{"compound": "HfZrGeSiS2", "space_group": "Pmm2", "system": "1 + 1 superlattice", "method": "PBEsol", "average distance from Hf to its 9 nearest neighbors [angstrom]": 2.722}